formula  symmetry  case  functional  remark  result
the reaction CF2* → CF* + F* on Mo(110)  -  -  optB88-vdW//rev-vdW-DF2  not checked against measurements  reaction energy (each species adsorbed separately) -2.40 eV
Ta2C  #164  lithium-for-tantalum substitution  r²SCAN  -  magnetic moment of Li 0 μB; relaxation volume -1.3 Å³; shortest Li-C distance 2.22 Å
wurtzite CdSe (P63mc) with Al on 6.25% of the Cd sites (1.1×10²¹ cm⁻³)  -  periodic array of neutral dopants, at the undoped r2SCAN+rVV10 lattice, no spin-orbit coupling  LAK on r2SCAN geometries  the same calculation in HSE06 missed its lab check  calculated change in the band gap on doping (between the host-like band edges) -0.088 eV
Ni(iPr-dad)2 adsorbed on Al-terminated NiAl(100)  -  iPr-dad: 1,4-diisopropyl-1,4-diazabutadiene  r2SCAN+rVV10//rev-vdW-DF2  the same calculation in rev-vdW-DF2 missed its lab check on binding energies  harmonic free energy of adsorption at 10 Pa (200 °C) -1.98 eV; harmonic free energy of adsorption at 10 Pa (300 °C) -1.64 eV; harmonic free energy of adsorption at 10 Pa (400 °C) -1.30 eV
the gas-phase protolysis RuF5 + (CH3)3CNH2 → Ru((CH3)3CNH)F4 + HF  -  -  ωB97X-D3(BJ)  -  reaction entropy at 298 K and 1 bar -42.3 J/(mol K); zero-point contribution to the reaction enthalpy -5.2 kJ/mol
a single Mn adatom on Rh(111) under 1.5% of biaxial tension  -  -  transition-state theory on r2SCAN+rVV10 with PBEsol's prefactor  not checked against measurements; the slab's magnetism may be an artefact; only a scale, as the barrier is under 3 kT  rate per path of hopping in the easiest direction (250 °C) 1.5e+11 s⁻¹; rate per path of hopping in the easiest direction (400 °C) 2.8e+11 s⁻¹
near-interface oxygen interstitial in SiO2/4H-SiC(11-20)  -  amorphous SiO2 layer, 0.8 Å away from interface 1, bonded to 2 silicon atom(s) when the charge is +1 and 2 when it is -2  HSE  one site in one model; its rebonding leaves an atom further out short of a bond; the defect moves or rebonds away from this site; not converged with the cell's size; its depth differs with its charge; this method missed its lab check  effective correlation energy U (charge -1) 0.99 eV
cubic Y2O3  -  bismuth-for-yttrium substitution, charge -3, spin 1/2, on the Y site with 6 O at a mean 2.28 Å, about C1 symmetry, nucleus: O with 3 Y at 2.13 to 2.37 Å and 1 Bi at 2.41 Å, 2.41 Å from the atom with the most spin  DD-PBE0 on HSE06 geometries  this charge is never the stable one  isotropic ¹⁷O hyperfine coupling a -21.5 MHz; axial ¹⁷O hyperfine coupling b (A∥ = a + 2b) -9.69 MHz; quadrupole coupling eQVzz/h of ¹⁷O -2.53 MHz; net spin on the atom (in its Voronoi cell) 0.078 electrons
Sn at the Mo(110)/Si-terminated 3C-SiC(111) coincidence interface  -  one solute per 0.84 nm² of interface, lattice-matched at 6:5 surface cells with a 19.5° twist, mismatch strain of 2.3% and 0.2% taken up by SiC  r²SCAN  not checked against measurements; an idealized interface, with no sites tried inside the SiC  segregation energy from a substitutional site in bulk Mo (negative if bound) (most stable site) -0.17 eV
Si2N2O  #36  chromium-for-silicon substitution, charge -1, spin 3/2, about C1 symmetry, nucleus: Si with 1 O at 1.63 Å and 3 N at 1.68 to 1.74 Å, 3.17 Å from the atom with the most spin  r2SCAN on HSE06 geometries  -  net spin on the atom (in its Voronoi cell) 0.011 electrons
initially bare β-Si3N4(10-10), after replacing 1.5 N per nm² by 3 Br each  -  1.32 nm² cell  r2SCAN+rVV10  a rebuilt layer, which a real surface needn't reach  mean Bader charge before the modification (surface Si bonded to 1 Br of the added atoms) 3.12 e; mean Bader charge after the modification (surface Si bonded to 1 Br of the added atoms) 3.10 e; mean length of the intact back bonds to N before the modification (surface Si bonded to 1 Br of the added atoms) 1.688 Å; mean length of the intact back bonds to N after the modification (surface Si bonded to 1 Br of the added atoms) 1.734 Å
CdS  #186  wurtzite phase, under pure shear stress on the (10-10) plane in the [-12-10] direction  HSE06 on r2SCAN geometries  the same calculation in r2SCAN missed its lab check  ideal shear strength (estimated at r2SCAN's peak strain) 3.25 GPa
solid Cr(C12H13)2 (C12H13 has SMILES Cc1cc2c(C)ccc(C)[c-]2c1)  -  molecular crystal, space group P21/c, Z = 6 in the primitive cell  r2SCAN-D4//rev-vdW-DF2  the same calculation in rev-vdW-DF2 missed its lab check on differences between like compounds  static sublimation energy (no vibrations) 116.3 kJ/mol; sublimation enthalpy at 298 K (estimated as the static energy minus 2RT) 111.3 kJ/mol; D4 dispersion part of the static sublimation energy 80.5 kJ/mol
rhombohedral LaAlO3  R-3c  Ca on Al's site  HSE  a charge may not be stable; not checked against measurements  zero phonon line (electron capture at charge 0) 4.90 eV; relaxation energy (electron capture at charge 0) 1.46 eV; mean phonon energy (electron capture at charge 0) 64 meV; lower bound on the Huang Rhys factor (electron capture at charge 0) 22.8; classical barrier to nonradiative capture (electron capture at charge 0) 2.04 eV; emission peak if radiative (electron capture at charge 0) 3.45 eV
Zn on the Ti sublattice at the (131) twin in C54 TiSi2  -  1.37 solute atoms per nm², with a the shortest axis and c the longest  PBEsol + Landauer transport  the same calculation in r2SCAN missed its lab check on pure metals' clean boundaries; may not be converged  specific resistance added to the clean boundary's 0.15 fΩ m²; specific resistance 2.07 fΩ m²; mean electron reflection probability 56.3 %; Landauer conductance per area 0.2719 ×10¹⁵ S/m²
monoclinic ZrO2  -  nitrogen–gallium defect pair (N_O–Ga_Zr), charge -1, spin 1/2, on the O site with 3 Zr at a mean 2.09 Å, about C1 symmetry, nucleus: Zr with 6 O at 2.04 to 2.27 Å and 1 N at 2.20 Å, 2.2 Å from the atom with the most spin  HSE  this charge is never the stable one; the isotropic part is numerically unsure by about 3 MHz; the isotropic part lacks core polarization  principal ⁹¹Zr hyperfine value (smallest in size) 13.2 MHz; principal ⁹¹Zr hyperfine value (middle in size) 15.8 MHz; principal ⁹¹Zr hyperfine value (largest in size) 17.1 MHz